crystal & space group & theory & ΔH_mix relative to Rb₆Au₄BrCl (I4/mmm) and K₆Au₄BrCl (I4/mmm) [meV per atom] \\
\hline
Au₄RbK₅BrCl & Imm2 & PBEsol+D3 & 0.848 \\